DFT results

| formula | space group | system | functional | remark | result |
|---|---|---|---|---|---|
| Ti4CO2 | No. 12 | - | r2SCAN+rVV10 | - | calculated density 5.13 g/cm³; formation energy ΔE_cp relative to the most competing phases 91 meV/atom; cohesive energy (E_coh) 6.66 eV/atom; density of states at the Fermi level 0.61 per eV per atom |
| Mn7Al19 | No. 164 | - | r²SCAN | - | ΔH_f -0.20 eV/atom |
| Mn6ZnGeN2 | Pmmn | - | r²SCAN | - | shear modulus μ 65 GPa; tensile modulus 158 GPa |
| NiScAlS4 | No. 9 | - | r2SCAN+rVV10 | - | calculated density 3.47 g/cm³; cohesive energy (E_coh) 4.90 eV/atom |
| Fe3CoAs4 | Pm | - | r²SCAN | the magnetic order is undecided | magnetic moment per atom 0.00 μB/atom |
| iron diantimonide | No. 58 | - | r²SCAN | - | max. atomic moment 2.03 Bohr magnetons; magnetization 0.00 T; absolute spin polarisation at the Fermi level 0.00 %; FM stabilisation energy against the most favourable competing order -12 meV per magnetic atom |
| AuTaSbS5 | P-1 | - | r2SCAN+rVV10 | - | ΔH_f -0.53 eV/atom |
| Mn4CuGe | P4/mmm | (001) surface | r²SCAN | - | electron work function 4.94 eV |